First-principles data

formula & space group & system & method & remark & result \\
\hline
monoclinic Cd2Mg2STe3 & #5 & Se-on-Te substitution (site 2 of 2), site fraction 1/12 & DD-r²SCANH & - & calculated widest gap near the Fermi level 2.797 eV; calculated gap between filled and empty levels 2.797 eV \\
orthorhombic WTaSe4 & #51 & - & optB86b-vdW & doubtful: it includes the strain energy of another functional's geometry & energy of formation -0.67 eV per atom \\
monoclinic W2P3(001) & #12 & 7.6 Å thick film & HSE12s & - & work function 4.80 eV \\
Zn5Pd2 & - & thin film exposing the (100) face, thickness ≈ 13 Å, Hg substituted for the outermost Zn & DFT (PBEsol) & - & work function 4.51 eV \\